{"formula": "Ta4IrAg3", "sg": "Pmmm", "xc": "DFT-HSE06", "calculated electronic band gap [eV]": 0.0}
{"formula": "CoPd7", "sg": "Fm-3m", "xc": "DFT (LDA)", "calculated electronic band gap [eV]": 0.0}